DFT results

* Hg₂SSe in R3̄m, #166: DFT-PBEsol (remark: doubtful: it includes the strain energy of another functional's geometry) E_f -0.23 eV atom⁻¹
* MoRh₃ in Pm3̄m, #221: DFT-r2SCAN E_f -0.20 eV atom⁻¹
* InGa₂AlSe₆ in R3, #146: LAK (remark: doubtful: it includes the strain energy of another functional's geometry) E_f -0.55 eV atom⁻¹
* LiAg₂Ge in Fm3̄m, #225: DFT-PBEsol E_f -0.18 eV atom⁻¹
* Hf₃GeO₈ in C2/m, #12: MACE-MPA-0 (machine-learned potential) E_f -3.18 eV atom⁻¹
* Nb₂SSe₃ in P6̄m2, #187: PBE+D3(BJ) E_f -0.92 eV atom⁻¹
* InAlN2 in P3m1: optB88-vdW E_f -0.88 eV atom⁻¹
* WSeTe in P3̄m1, #164: RPBE (remark: doubtful: it includes the strain energy of another functional's geometry) E_f -0.19 eV atom⁻¹
* TaTiIr2 in P4/mmm: DFT-PBEsol E_f -0.73 eV atom⁻¹
* Ba₂GaSbO₆ in P4/mmm, #123: DFT-PBE E_f -2.10 eV atom⁻¹
* Hf₂ZrGeO₈ in R3m, #160: SevenNet-0 (machine-learned potential) E_f -2.83 eV atom⁻¹
* HfTaSi₄ in Amm2, #38: DFT-PBEsol E_f -0.50 eV atom⁻¹
* Pb₂SeTe in Pm, #6: DFT (LDA) (remark: doubtful: it includes the strain energy of another functional's geometry) E_f -0.40 eV atom⁻¹
* AlB2-type YB₂: LAK E_f -0.57 eV atom⁻¹
* GeAs₂CTe₅ in P3m1, #156: DFT (LDA) (remark: doubtful: it includes the strain energy of another functional's geometry) E_f 0.48 eV atom⁻¹
* BaSrTi₂O₆ in R3m, #160: MACE-MPA-0+D3(BJ) (machine-learned potential) E_f -3.35 eV atom⁻¹
* MoAg in Cmmm: RPBE E_f 0.53 eV atom⁻¹
* cubic CsGeI₃ in Pm3̄m, #221: PET-OMat-S (machine-learned potential) E_f -0.95 eV atom⁻¹
* NiZnO2 in P1: r2SCAN+rVV10 (remark: doubtful: it includes the strain energy of another functional's geometry) E_f -1.27 eV atom⁻¹
* AuCuIn in F4̄3m, #216: PET-OMAD-S (machine-learned potential) E_f 0.04 eV atom⁻¹
* Sr2LuNbO6 in P4/mmm: SevenNet-l3i5 (machine-learned potential) E_f -2.99 eV atom⁻¹
* Al₃NPAs in P3m1, #156: DFT-PBE (remark: doubtful: it includes the strain energy of another functional's geometry) E_f -0.49 eV atom⁻¹
* Fe₂PtMn₉ in P4/mmm, #123: DFT-PBEsol (remark: doubtful: it includes the strain energy of another functional's geometry) E_f 0.00 eV atom⁻¹
* Cu2ScGaO4 in P312: MACE-MPA-0 (machine-learned potential) E_f -1.96 eV atom⁻¹